DFT results

PBEsol on r2SCAN geometries run on single interstitial Ir atom in a-Ni₆₀Nb₄₀, relaxation started from the biggest holes in the network, averaged over sites (remark: not checked against measurements; a learned potential made the glass) finished: E_sol vs. bulk Ir = -0.43 eV, solution energy at the transition state of the lowest-barrier hop (bulk Ir reference) = 1.12 eV